Calculated properties

transition-state theory on rev-vdW-DF2//r2SCAN+rVV10 (no better than guessing on published processes) predicts that the initial uptake of MoO2Cl2 after the inhibitor (dimethylamino)trimethylsilane (100 Pa; a full layer wherever it stays) on bare Mo(110) as against amorphous SiO$_{2}$ with 4.1 × 10¹⁴ OH/cm² (precursor gas at 10 Pa) (remark: this method missed its lab check on sticking probabilities; first steps on ideal surfaces, not a film's selectivity; one patch of a glass that a learned potential made; the slab has a lower form; this approach missed its lab check on selectivity; uptake on Mo(110) may be too high) has a log10 of the uptake rate on Mo(110) over that on SiO2 (250 °C) of 14.7.